First-principles data

At the r²SCAN+rVV10 level, Mo (110) in contact with CaF2 (111) (remark: this method failed a lab check: a work of adhesion's change between two substrates) shows a work of separation W_sep of 0.570 J m⁻², a W_ad (capped at 2γ_metal) of 0.567 J m⁻² and an angle of contact of 146 °.

At the r²SCAN+rVV10 level, Fd-3m TiW (110) [bcc (110)]/Pnma Ru2Si (001), fit 2 shows a work of separation W_sep of 4.80 J m⁻², a shortest nearest-neighbour distance across the interface of 2.40 Å and a work function difference (TiW minus Ru2Si) of -0.0576 eV.